Computed values

Within optB88-vdW, trigonal HfZrTiN₃ (P3m1) is found to have a density of states within about 0.4 eV of the Fermi energy of 0.341 states/eV per atom.

trigonal BaPb₂Zr₂TiO₉ (P3m1) was studied in DFT-LDA (remark: doubtful: it includes the strain energy of another functional's geometry), where its energy of mixing ΔE_mix (reference states: Pb₃Zr₂TiO₉ and Ba₃Zr₂TiO₉, both in space group P3m1) equals 8.785 meV/atom.

orthorhombic TaNbW₁₂ (Cmmm) was studied in GFN1-xTB (tight binding), where its VRH shear modulus G equals 143.1 GPa, its Young's modulus (Voigt–Reuss–Hill average) equals 370.3 GPa, its highest zone-center phonon frequency of the computed cell equals 259.7 1/cm and its energy of mixing ΔE_mix (reference states: TaW₆ and NbW₆, both in space group I4/mmm) equals -44.39 meV/atom.

A neutral P monovacancy in rhombohedral InGaPAs (R3m) (pure-element reservoirs, 28-atom supercell) was studied in SevenNet-0+D3(BJ) (machine-learned potential), where its defect formation energy equals 1.55 eV.

Within MACE-MPA-0+D3(BJ) (machine-learned potential), the (010) surface of In2Ga3As5 (Cm) (6.2 Å film) is found to have a surface formation energy of 0.73 J/m^2.

Within r2SCAN+D3(BJ), N-site C (next to 1 In and 5 Sc) in monoclinic Sc₃InAlN₅ (Cm) (substitution level 1/15) (remark: doubtful: the moment doesn't fit the electron count, so bands are partly filled on this k-mesh) is found to have a calculated largest energy gap near the Fermi level of 0.989 eV and a calculated energy of the lowest unoccupied state relative to the highest occupied state of 0.000 eV.

A (100)-oriented surface of orthorhombic Ga₂AlAs₃ (Imm2) (slab thickness = 8.1 Å) was studied in DFT (PBEsol), where its surface formation energy equals 0.72 J/m^2.

Within PET-OMAD-S (machine-learned potential), the (11-20) surface of hexagonal-diamond Ge (P63/mmc) (4.1 Å film, hydrogen-capped) is found to have an E_surf with the bulk solid and H₂ molecules as reference states of 0.316 J/m^2.

The (11-20) surface of NiPd (R-3m) (7.9 Å film) was studied in MEAM (force field), where its surface formation energy equals 1.64 J/m^2.

The (110) surface of rock-salt BaTe (Fm-3m) (4.9 Å film) was studied in DFT (PBE), where its electron affinity χ equals 1.22 eV. In the lab, BaTe (cubic, Fm-3m) shows an electron affinity of 1.43 eV (298 K).

orthorhombic Cs₂AgInBr₃Cl₃ (Fmm2) was studied in DFT (PBEsol) (remark: doubtful: the cell and its end members may not have kept one structure), where its energy of mixing ΔE_mix (reference states: Cs₂AgInCl₆ and Cs₂AgInBr₆, both in space group Fm3̄m) equals 5.548 meV/atom.

A 2D sheet of monoclinic SnGeBi₄Te₈ (C2/m) (number of layers: 1) was studied in rev-vdW-DF2, where its electron affinity χ equals 4.48 eV.